{"formula": "TiTaCo5Pt", "sg": "Pmm2", "xc": "optB86b-vdW", "remark": "doubtful: it includes the strain energy of another functional's geometry", "ΔHf [eV atom⁻¹]": -0.39}
{"formula": "TeSe", "sg": "Fm3̄m, no. 225", "xc": "PET-OMAD-S (machine-learned potential)", "Hill-averaged shear modulus GH [GPa]": 17.30, "Hill-averaged Young's modulus [GPa]": 47.19, "relative energy E_rel (reference: P1 structure) [meV/atom]": 29.21, "νH": 0.364}